{"compound": "CeNi", "space_group": "R-3m", "method": "GGA-PBEsol", "mass per unit volume [g/cc]": 9.629, "average nearest-neighbour interatomic distance [Å]": 2.866, "a-axis length [Å]": 2.923, "c-axis length [Å]": 13.90, "shortest interatomic distance involving Ni [Å]": 2.866}
{"compound": "Co2NiIrAl4", "space_group": "Pmm2", "method": "GGA-PBEsol", "mass per unit volume [g/cc]": 8.236, "average nearest-neighbour interatomic distance [Å]": 2.459, "a-axis length [Å]": 2.893, "b-axis length [Å]": 4.082, "c-axis length [Å]": 8.138, "mean bond length between the Ir site and its 14 nearest neighbours [Å]": 2.690}
{"compound": "ScZrNO2", "space_group": "Imma", "method": "HSE06", "mass per unit volume [g/cc]": 4.908, "average nearest-neighbour interatomic distance [Å]": 2.054, "a-axis length [Å]": 5.655, "b-axis length [Å]": 8.109, "c-axis length [Å]": 5.377, "mean bond length between the Zr site and its 6 nearest neighbours [Å]": 2.121}
{"compound": "Sr2FeNbO6", "space_group": "C2/m", "method": "GGA-PBEsol", "remark": "not the ground state", "mass per unit volume [g/cc]": 5.656, "average nearest-neighbour interatomic distance [Å]": 2.089, "a-axis length [Å]": 9.666, "b-axis length [Å]": 5.579, "c-axis length [Å]": 5.618, "β (conventional cell) [°]": 125.5}
{"compound": "Ag2CdSnSSe3", "space_group": "Aem2", "method": "r²SCAN", "mass per unit volume [g/cc]": 5.446, "average nearest-neighbour interatomic distance [Å]": 2.524, "a-axis length [Å]": 8.364, "b-axis length [Å]": 8.499, "c-axis length [Å]": 12.28}
{"compound": "ordered Mg0.5Zn0.5ZrPt2", "space_group": "R-3m", "method": "r²SCAN", "mass per unit volume [g/cc]": 12.91, "average nearest-neighbour interatomic distance [Å]": 2.787, "a-axis length [Å]": 4.577, "c-axis length [Å]": 22.39, "mean bond length between the Zr site and its 8 nearest neighbours [Å]": 2.802}
{"compound": "In4SbTe3S", "space_group": "Cm", "method": "r²SCAN", "mass per unit volume [g/cc]": 6.252, "average nearest-neighbour interatomic distance [Å]": 2.818, "a-axis length [Å]": 13.99, "b-axis length [Å]": 4.174, "c-axis length [Å]": 10.33, "β (conventional cell) [°]": 118.7}
{"compound": "ordered Fe3Al0.75Ga0.25", "space_group": "Imm2", "system": "ferromagnetic (010) planes stacked antiferromagnetically", "method": "GGA-PBEsol", "mass per unit volume [g/cc]": 7.660, "average nearest-neighbour interatomic distance [Å]": 2.460}
{"compound": "Pb4Hg3S6Se", "space_group": "R3m", "method": "r²SCAN", "mass per unit volume [g/cc]": 6.402, "average nearest-neighbour interatomic distance [Å]": 2.679, "a-axis length [Å]": 4.216, "c-axis length [Å]": 86.04, "mean bond length between the Pb site and its 4 nearest neighbours [Å]": 2.898}
{"compound": "MgIn2SiTeSe3", "space_group": "Cm", "method": "GGA-PBEsol", "mass per unit volume [g/cc]": 5.133, "average nearest-neighbour interatomic distance [Å]": 2.556, "a-axis length [Å]": 6.480, "b-axis length [Å]": 11.57, "c-axis length [Å]": 6.329, "β (conventional cell) [°]": 118.2}
{"compound": "Co3Pd", "space_group": "Pmmn", "method": "GGA-PBEsol", "mass per unit volume [g/cc]": 10.16, "average nearest-neighbour interatomic distance [Å]": 2.470, "a-axis length [Å]": 4.080, "b-axis length [Å]": 5.099, "c-axis length [Å]": 4.450, "mean bond length between the Pd site and its 12 nearest neighbours [Å]": 2.555}
{"compound": "Fe2Zn3Ge", "space_group": "P6_3/mmc", "method": "GGA-PBEsol", "mass per unit volume [g/cc]": 7.928, "average nearest-neighbour interatomic distance [Å]": 2.503, "a-axis length [Å]": 4.793, "c-axis length [Å]": 8.010, "mean bond length between the Zn site and its 12 nearest neighbours [Å]": 2.624}
{"compound": "AuCd5", "space_group": "P21/m", "method": "r²SCAN", "mass per unit volume [g/cc]": 10.00, "average nearest-neighbour interatomic distance [Å]": 2.937, "a-axis length [Å]": 4.179, "b-axis length [Å]": 8.858, "c-axis length [Å]": 6.840, "β (conventional cell) [°]": 95.55}
{"compound": "Pt2NiAl3", "space_group": "P4/mmm", "method": "r²SCAN", "mass per unit volume [g/cc]": 10.84, "average nearest-neighbour interatomic distance [Å]": 2.580, "a-axis length [Å]": 2.989, "c-axis length [Å]": 9.085, "mean bond length between the Pt site and its 14 nearest neighbours [Å]": 2.803}
{"compound": "Ti2TaW5", "space_group": "P4_2/mmc", "method": "r²SCAN", "mass per unit volume [g/cc]": 15.40, "average nearest-neighbour interatomic distance [Å]": 2.752, "a-axis length [Å]": 6.360, "c-axis length [Å]": 6.378, "mean bond length between the W site and its 8 nearest neighbours [Å]": 2.756}
{"compound": "ordered CuAl0.5In0.5O2", "space_group": "R-3m", "method": "HSE06", "mass per unit volume [g/cc]": 5.842, "average nearest-neighbour interatomic distance [Å]": 1.901, "a-axis length [Å]": 3.078, "c-axis length [Å]": 69.19, "mean bond length between the Al site and its 6 nearest neighbours [Å]": 1.993}
{"compound": "NiCo2Si2", "space_group": "Pmma", "method": "GGA-PBEsol", "mass per unit volume [g/cc]": 6.876, "average nearest-neighbour interatomic distance [Å]": 2.301, "a-axis length [Å]": 4.799, "b-axis length [Å]": 3.675, "c-axis length [Å]": 6.374, "mean first-shell distance at the Si site [Å]": 2.373}
{"compound": "CrNi6Ge", "space_group": "P4/mmm", "method": "GGA-PBEsol", "mass per unit volume [g/cc]": 9.171, "average nearest-neighbour interatomic distance [Å]": 2.462, "a-axis length [Å]": 3.506, "c-axis length [Å]": 7.024, "mean bond length between the Ge site and its 12 nearest neighbours [Å]": 2.497}
{"compound": "Tl2SCl4Br2", "space_group": "I4/mmm", "method": "HSE06", "mass per unit volume [g/cc]": 4.774, "average nearest-neighbour interatomic distance [Å]": 2.620, "a-axis length [Å]": 7.129, "c-axis length [Å]": 10.16, "mean bond length between the Tl site and its 12 nearest neighbours [Å]": 3.579}
{"compound": "PtFe", "space_group": "R-3m", "experimental value": "PtFe (P4/mmm): density 15.5 g/cm³ (equiatomic permanent-magnet alloy)", "method": "r²SCAN", "mass per unit volume [g/cc]": 14.89, "average nearest-neighbour interatomic distance [Å]": 2.681, "a-axis length [Å]": 2.730, "c-axis length [Å]": 13.01, "mean bond length between the Fe site and its 12 nearest neighbours [Å]": 2.705}
{"compound": "CuInSe2", "space_group": "C2/m", "experimental value": "CuInSe2 (chalcopyrite, I-42d): density 5.77 g/cm³", "method": "GGA-PBEsol", "mass per unit volume [g/cc]": 6.907, "average nearest-neighbour interatomic distance [Å]": 2.543, "a-axis length [Å]": 13.40, "b-axis length [Å]": 7.681, "c-axis length [Å]": 7.651, "β (conventional cell) [°]": 124.8}
{"compound": "ordered Mn2FeIn0.5Ga0.5", "space_group": "Pmmm", "method": "GGA-PBEsol", "mass per unit volume [g/cc]": 8.549, "average nearest-neighbour interatomic distance [Å]": 2.502, "a-axis length [Å]": 3.428, "b-axis length [Å]": 3.877, "c-axis length [Å]": 7.543, "mean bond length between the In site and its 12 nearest neighbours [Å]": 2.663}
{"compound": "LaPd4Zn", "space_group": "P-6m2", "method": "r²SCAN", "mass per unit volume [g/cc]": 9.518, "average nearest-neighbour interatomic distance [Å]": 2.728, "a-axis length [Å]": 5.457, "c-axis length [Å]": 4.262, "shortest interatomic distance involving Pd [Å]": 2.639}
{"compound": "MnNi5", "space_group": "Cmmm", "method": "GGA-PBEsol", "mass per unit volume [g/cc]": 9.049, "average nearest-neighbour interatomic distance [Å]": 2.452, "a-axis length [Å]": 3.484, "b-axis length [Å]": 10.48, "c-axis length [Å]": 3.502, "mean bond length between the Ni site and its 12 nearest neighbours [Å]": 2.469}
{"compound": "InGa5AsBi5", "space_group": "P3m1", "method": "r²SCAN", "mass per unit volume [g/cc]": 6.978, "average nearest-neighbour interatomic distance [Å]": 2.691, "a-axis length [Å]": 4.462, "c-axis length [Å]": 21.85, "mean bond length between the Bi site and its 4 nearest neighbours [Å]": 2.750}
{"compound": "rock-salt ZnTe", "space_group": "Fm-3m", "experimental value": "ZnTe (zincblende, F-43m): density 5.639 g/cm³", "method": "GGA-PBEsol", "mass per unit volume [g/cc]": 7.126, "average nearest-neighbour interatomic distance [Å]": 2.822, "a-axis length [Å]": 5.645, "shortest interatomic distance involving Zn [Å]": 2.822}
{"compound": "VNb3C2N2", "space_group": "P3m1", "method": "r²SCAN", "mass per unit volume [g/cc]": 7.442, "average nearest-neighbour interatomic distance [Å]": 2.184, "a-axis length [Å]": 2.958, "c-axis length [Å]": 11.24, "mean bond length between the V site and its 6 nearest neighbours [Å]": 2.142}
{"compound": "ZrSe5", "space_group": "Cmcm", "method": "r²SCAN+D3(BJ)", "mass per unit volume [g/cc]": 5.128, "average nearest-neighbour interatomic distance [Å]": 2.543, "a-axis length [Å]": 3.704, "b-axis length [Å]": 13.78, "c-axis length [Å]": 12.34, "mean first-shell distance at the Se site [Å]": 2.706}
{"compound": "FeIr2Ge", "space_group": "Fm-3m", "method": "GGA-PBEsol", "mass per unit volume [g/cc]": 15.71, "average nearest-neighbour interatomic distance [Å]": 2.601, "a-axis length [Å]": 6.007, "mean bond length between the Ir site and its 8 nearest neighbours [Å]": 2.601}
{"compound": "ordered Sn0.875Si0.125", "space_group": "Cm", "method": "r²SCAN", "mass per unit volume [g/cc]": 5.380, "average nearest-neighbour interatomic distance [Å]": 2.728, "a-axis length [Å]": 16.86, "b-axis length [Å]": 4.525, "c-axis length [Å]": 7.848, "β (conventional cell) [°]": 117.6}
{"compound": "YSc2GaN4", "space_group": "Pmmm", "method": "r²SCAN", "mass per unit volume [g/cc]": 5.348, "average nearest-neighbour interatomic distance [Å]": 2.213, "a-axis length [Å]": 3.194, "b-axis length [Å]": 4.665, "c-axis length [Å]": 6.348, "mean bond length between the Ga site and its 6 nearest neighbours [Å]": 2.214}
{"compound": "Ba6HfSn3O14", "space_group": "Amm2", "method": "r²SCAN", "mass per unit volume [g/cc]": 7.048, "average nearest-neighbour interatomic distance [Å]": 2.237, "a-axis length [Å]": 5.871, "b-axis length [Å]": 5.871, "c-axis length [Å]": 21.64, "mean bond length between the Sn site and its 6 nearest neighbours [Å]": 2.076}